{"formula": "SrAu2S2", "sg": "I41/amd", "case": "manganese substitutional on strontium", "xc": "r2SCAN+rVV10 with HSE06 band edges", "(+1/0) level relative to the valence band maximum [eV]": 0.27, "(+1/0) level's depth below the conduction band minimum [eV]": 2.15}
{"formula": "Ca2Pd2Al", "sg": "C2/c", "case": "(001) surface, ending in half a plane of Al over Ca", "xc": "r2SCAN", "WF [eV]": 3.09}
{"formula": "BaSr2GaO4F", "sg": "I4/mcm", "case": "(101) surface plane, outermost layer a half layer of O2F, subsurface Sr, from the bulk band edges", "xc": "HSE06", "ionisation energy [eV]": 6.27}
{"formula": "TiVBi", "sg": "I4/mmm", "xc": "r2SCAN+rVV10", "E_exf per unit area [meV/Å^2]": 24.3, "E_exf [meV/atom]": 46, "exfoliation energy relative to a lower-energy bulk stacking [meV/Å^2]": 33.0, "Fermi-level DOS of the isolated layer [per eV per atom]": 0.64, "Φ_monolayer [eV]": 4.15}
{"formula": "Au3SbS3", "sg": "R3c", "case": "Cl on S's site, in the growth that favours it most", "xc": "r2SCAN with HSE06 band edges", "formation energy with the Fermi level at midgap [eV]": 1.35}
{"formula": "MgRh2SnO6", "sg": "R3", "case": "(0001) surface plane, outermost layer Sn, subsurface 3 O", "xc": "r2SCAN", "WF [eV]": 4.77}
{"formula": "Ag2SnGeS4", "sg": "Pmn21", "case": "interstitial H, in the growth that favours it most", "xc": "r2SCAN with HSE06 band edges", "remark": "further charges may be stable", "E_form at the VBM (q = +1) [eV]": 0.40, "E_form at the VBM (q = -1) [eV]": 2.94}
{"formula": "3C-carborundum", "sg": "F-43m", "case": "ruthenium substitutional on carbon", "xc": "r2SCAN with HSE06 band edges", "remark": "further charges may be stable", "(+2/0) level relative to the valence band maximum [eV]": 0.76, "(+2/0) level's depth below the conduction band minimum [eV]": 1.47}